Simulation summary

At the r2SCAN molecular dynamics level, one impact of a neutral 25 eV F atom on bare Ru(0001) surface (incident at 90° to the surface plane, undeflected path 0.77 and 1.30 Å from Ru atoms at the top and 2.0 Å below it, respectively, target temperature 0 K, depth increasing inward from the highest host atom) (remark: one trajectory, not a mean) shows a projectile depth in the 28.3 fs snapshot of -1.17 Å, a projectile depth in the 33 fs snapshot of -1.50 Å, a projectile depth in the 37.6 fs snapshot of -1.85 Å, a projectile depth in the 46.8 fs snapshot of -2.51 Å and a projectile depth in the 51.6 fs snapshot of -2.81 Å. According to r2SCAN+rVV10, the etch step (*O)2Si(OH)2 + HF(g) + HF(g) → (*O)SiF(OH)2 + *OH + HF(g) (HF breaking the Si-O back bond, with a second HF as the proton's relay) on amorphous SiO₂ with an OH coverage of 4.1 nm⁻² (1.45 nm² cell, Si site starting with 1.60, 1.63, 1.64 and 1.64 Å bonds to O) (remark: this method missed its lab check on barriers; a higher saddle may lie on the way; one patch of a glass that a learned potential made; one site of one small amorphous model; the surface is metastable, as it has a lower form) has an activation energy from the adsorbed state of 1.37 eV, an energy of the transition state relative to the isolated reactants of -0.10 eV and a reverse activation energy from the adsorbed products of 0.68 eV. According to r2SCAN meta-GGA, vacancy-assisted Mg migration in AlIr [Pm3̄m, cubic] (replacing iridium, with an iridium-site vacancy as its partner) has a Bader charge on Mg in the most stable configuration of 1.60 e, a Mg magnetic moment in the lowest-energy configuration of 0 Bohr magnetons, a relaxation volume in the lowest-energy state of -1.8 Å3, a closest Mg-Al contact in the lowest-energy structure of 2.64 Å and a closest Mg-Ir contact in the lowest-energy structure of 2.94 Å. According to r2SCAN meta-GGA, an O atom (bonded to 2 In and 3 Zn; 3.85 Å from the defect) at an O vacancy holding one H (charge +1; as H on metal; the missing O was bonded to 2 In and 2 Zn; nearest metals Zn at 1.9 Å, In at 2.2 Å, In at 2.4 Å, Zn at 2.7 Å and Zn at 3.6 Å) in amorphous In-Zn-O with In:Zn = 1:5 (remark: not checked against measurements; a learned potential made the glass; without the cell's charged background, about 0.2 eV higher per unit of positive charge; with the core hole its sign may differ) has an initial-state contribution to the O 1s binding energy shift from the average over O atoms in the defect-free film of 0.27 eV and an initial-state O 1s core-level binding energy shift relative to the same atom in the defect-free structure of -0.04 eV. According to r2SCAN meta-GGA, wurtzite GaN with Lu on 33.3% of the cation sites ((0001) film at +1% biaxial strain, one quasi-random Ga32Lu16N48 cell, uniform polarization reversal through the layered hexagonal structure) (remark: the same calculation in r2SCAN+rVV10 missed its lab check; real films switch at far lower fields) has an intrinsic coercive field from max. dE/dP along the path, forward switching of 25.2 MV/cm and an ideal coercive field from the steepest point of the switching energy profile, backward of 25.2 MV/cm. At the RPBE level, the oxygen vacancy near the interface between nitrided SiO₂ and the polar faces of 4H-SiC (0.6 Å into the amorphous SiO2 from interface 2, the C face, (000-1), of 4H-SiC against nitrided SiO2, total charge 0, reaction: Si-C + H2O → Si-OH + H-C) (remark: one path at one site in one model; an end point may not be fully relaxed; may include a change elsewhere in the stack; the path dips below its start; not checked against measurements) shows a forward energy barrier of 0.92 eV and a ΔE = E_final − E_initial of -0.95 eV. According to RPBE, a perfect crystal of L12 Al3Sc (pulled normal to (111) at 0 K with the lateral lattice held and no shear, in its smallest cell, which allows no slip) (remark: not checked against measurements) has an ideal tensile strength σ_max (peak normal stress) of 13.8 GPa. According to r2SCAN meta-GGA, a Ga atom (bonded to 5 O; 3.06 Å from the defect) at an O vacancy with one H 2.7 Å away (charge -1; as H on metal; the missing O was bonded to 1 In, 1 Ga and 1 Zn; the metals nearest to the vacant site are In at 1.3 Å, Ga at 1.6 Å, Zn at 2.7 Å, In at 3.1 Å and Ga at 3.4 Å) in a-InGaZnO₄ (cooling rate 270 K/ps) (remark: not checked against measurements; a learned potential made the glass; metals trap two of the electrons, and in HSE06 such forms are almost never as stable as charge +1; without the cell's charged background, about 0.2 eV higher per unit of positive charge; with the core hole its sign may differ) has an initial-state contribution to the Ga 1s binding energy shift from the average over Ga atoms in the defect-free film of 0.22 eV and an initial-state Ga 1s core-level binding energy shift relative to the same atom in the defect-free structure of 0.05 eV. At the r2SCAN meta-GGA level, a Zn atom (bonded to 3 O and 1 H; to 4 O without the defect; 1.77 Å from the defect) at an O vacancy holding two H (charge +2; as one H on metal and a hydroxyl; the missing O was bonded to 2 Ga and 1 Zn; nearest metals Ga at 1.5 Å, Zn at 2.4 Å, Ga at 2.5 Å, Zn at 3.1 Å and Zn at 3.3 Å) in amorphous Ga-Zn-O with Ga:Zn = 1:1 (remark: such values missed their lab check; a learned potential made the glass) shows a C_Q(⁶⁷Zn) of 20.9 MHz and an electric field gradient asymmetry parameter of 0.86. According to LAK ΔSCF on r2SCAN geometries, a Zn atom (with a share of the trapped electrons; neighbours O at 1.91, 1.97 and 2.25 Å; nearest metal Zn at 2.49 Å; 4.9 Å from the defect) at interstitial H (charge -1; as a hydroxyl; nearest metals Zn at 2.5 Å, Zn at 2.5 Å, Zn at 2.8 Å, Zn at 2.9 Å and Ga at 3.0 Å) in amorphous Ga-Zn oxide (Ga:Zn = 1:5) (remark: not checked against measurements; a learned potential made the glass; metals trap two of the electrons, and in HSE06 such forms are almost never as stable as charge +1; includes a lasting rearrangement of the glass; without the cell's charged background, about 0.2 eV higher per unit of positive charge) has a core-electron binding energy shift ΔCEBE of Zn 2p from the Zn mean in the defect-free film of 0.20 eV. At the DFT (PBEsol) level, MgF₂ (magnesium fluoride) [P4₂/mnm, tetragonal] (rutile-type, pulled along [001] with all other stress components at zero) (remark: the same calculation in r2SCAN missed its lab check; in r2SCAN an instability sets in before the peak) shows an ideal strength in tension (first peak of the true stress vs. strain curve) of 22.3 GPa. According to transition-state theory with Eckart tunneling on r2SCAN-D4//ωB97X-D3(BJ), the gas-phase formation of HfClF₃ and SnCl₃F from HfF₄ and SnCl₄ via ligand exchange (remark: not checked against measurements; overstated, as the saddle lies below the reactants) has a log10 rate constant (cm3 molecule-1 s-1, 100 °C, high-P limit) of -15.3, a log10 rate constant (cm3 molecule-1 s-1, 200 °C, high-P limit) of -13.9, a log10 rate constant (cm3 molecule-1 s-1, 300 °C, high-P limit) of -13.3 and a log10 rate constant (cm3 molecule-1 s-1, 400 °C, high-P limit) of -13.3.